Calculated properties

Task: estimate the DFT (r2SCAN) result for rhombohedral Hg2Zr5N4 in #166.
Answer: formation energy -1.5 eV per atom

Task: estimate the r²SCAN+rVV10 result for the orthorhombic Li2BaI4 (011) surface in #66.
Answer: ionization potential 6.9 eV

Task: estimate the hybrid DFT (HSE06) result for triclinic Pb7PtI16 in #2.
Answer: calculated band gap 2.2 eV

Task: estimate the r²SCAN+rVV10 result for β-silver mercury iodide.
Answer: formation energy -0.3 eV per atom

Q: What does r²SCAN+rVV10 give for tetragonal Cs2CaH2F2 in #139?
A: The hole self-trapping energy is 1.25 eV, the depth of the self-trapped hole's level is 4.30 eV and the hole hopping barrier is 0.54 eV.

Task: estimate the DFT (r2SCAN) result for monoclinic Na7Lu8AuS16 in #5.
Answer: net magnetic moment 0.0 μB per atom

Task: estimate the DFT code (r²SCAN) result for SiGe grown at 800 °C with 10% Ge and B doping of 10^19.25 cm⁻³ (remark: in holes, at the solubility limit).
Answer: log10 of the doping limit per cm³ 19.32

Q: What does DFT (r2SCAN) give for monoclinic Ag2CrO5 in #12?
A: The density is 4.62 g/cm³, the energy above competing phases is 84 meV/atom, the cohesive energy is 3.87 eV/atom and the states at Fermi level is 0.19 per eV per atom.

Q: What does DFT (r2SCAN) give for rhombohedral Na3YO2(OH)2 in #166?
A: The volume is 11 Å³ per atom.

Q: What does hybrid DFT (HSE06) give for orthorhombic Ca3AlP3 in #62?
A: The calculated least direct gap is 1.56 eV.

Q: What does DFT (PBEsol) give for Heusler Rh2CuSn in #225?
A: The formation energy is -0.3 eV per atom.

Q: What does DFT (r2SCAN) give for rhombohedral C11H9O10 in #148?
A: The net magnetic moment is 0.0 μB per atom.

Q: What does VASP (PBE, initial state) give for the HCC–Si–O–Si–H dimer structure strained by −1%?
A: The O 1s shift is -0.26 eV and the Si 2p shift of the left atom is 0.70 eV.

Q: What does DFT (r2SCAN) give for Ni3RhGa3Ge in R3?
A: The density is 9.10 g/cm³, the energy above competing phases is 17 meV/atom, the cohesive energy is 4.41 eV/atom and the states at Fermi level is 0.25 per eV per atom.

Q: What does VASP (PBEsol with hybrid band edges) give for GaP incorporating 50% InP and 10^19.3 zinc atoms per cm³, grown at 1000 °C with anion share 0.6 under a hydrogen pressure of 10^−1 bar and subsequently heat-treated at 475 °C (remark: in holes, at the solubility limit)?
A: The log10 of the doping limit per cm³ is 19.21.

Q: What does our DFT code (r²SCAN) give for SnS:Na,Pb ([Na] = 10^19.46 cm⁻³, [Pb] = 10^19.4 cm⁻³) grown at 350 °C with anion share 1 (remark: an upper limit)?
A: The log10 of the compensating charge per cm³ is 12.

Q: What does DFT (r2SCAN) give for the trigonal LaAlSi2 (10-13) surface in #164?
A: The surface energy is 0.9 J/m².

Task: estimate the DFT (r2SCAN) result for orthorhombic Nb3NiSi3 in #71.
Answer: density 6.69 g/cm³, cohesive energy 6.12 eV/atom and states at Fermi level 0.186 per eV per atom

Task: estimate the PBE-D3(BJ) result for SiO2 with ATO topology at 335 K and 8 bar.
Answer: energy above the quartz form 8.5 kJ/mol per T

Q: What does DFT (r2SCAN) give for MAX-phase Ta2GaC?
A: The formation energy is -0.6 eV per atom.

Q: What does our DFT code (PBEsol) give for AlN: AlN with 2 B and 1 Si added, and 2 Al removed, in charge state +2, structure 1d6e59?
A: The energy from the start is 0.07 eV.

Task: estimate the VASP (PBEsol with hybrid band edges) result for GaAs doped to 10^18.3 cm⁻³ with zinc, grown at 475 °C in 10^−1 bar of hydrogen with the anion chemical potential a fraction 0.33 of the way from the anion-poor to the anion-rich limit, and subsequently annealed at 475 °C.
Answer: log10 of the holes per cm³ 18.30, acceptor level 0.0223 eV, log10 of the compensating charge per cm³ 13.53 and supersaturation -0.120 eV

Q: What does DFT (r2SCAN) give for Lu2O2(SO4) in C2/c?
A: The density is 7.87 g/cm³, the energy above competing phases is -12 meV/atom and the cohesive energy is 6.07 eV/atom.

Q: What does DFT (r2SCAN) give for Si: silicon with 4 Si added, in charge state +2, structure aa3b36?
A: The energy from the start is -0.61 eV.